| Formula | Case | Method | Remark | Result |
|---|---|---|---|---|
| bare (0001) β-Si3N4 | surface Si atom (bonded to 4 N; 0.6 Å below the adsorbate-free surface's top heavy atom) beside reacted NF3 (split into N (on N) and 3 × F (on Si)), adsorbed at an areal density of 0.67/nm² | HSE06 ΔSCF on r2SCAN+rVV10 geometries | its lab check passed, but had no case like this; the surface is metastable, as it has a lower form; other products may be lower | binding energy E_b of the silicon 2p3/2 level with respect to the vacuum level of the surface without adsorbates (calibrated to one measured line) 107.71 eV; XPS chemical shift of Si 2p3/2 from the substrate component 0.90 eV |
| clean TiN(100) | Si atom (bonded to C and 3 Cl, and to N of the surface) of intact adsorbed SiMeCl3, adsorbed at an areal density of 0.86/nm² | RPBE ΔSCF on r2SCAN+rVV10 geometries | its lab check passed, but had no case like this; at best metastable, as a reacted form is lower | Si 2p3/2 BE (vs. E_F, one-point calibration to experiment) 102.24 eV |